PET-MAD-S 1.6 (machine-learned potential) run on delta-TiN, ε_biax = +1.5% in the (001) plane finished: lowest zone-center optical phonon frequency (negative if imaginary) = 494.0 cm⁻¹
r²SCAN+D3(BJ) run on GaCu2InO4 (P-3m1) finished: lowest zone-center optical phonon frequency (negative if imaginary) = 43.07 cm⁻¹
PET-MAD-S 1.6+D3(BJ) (machine-learned potential) run on Ga2TeSe (P-6m2), P = 4 GPa finished: lowest zone-center optical phonon frequency (negative if imaginary) = 32.12 cm⁻¹
PET-MAD-S 1.6 (machine-learned potential) run on InGaNAs (R3m) finished: lowest zone-center optical phonon frequency (negative if imaginary) = 76.28 cm⁻¹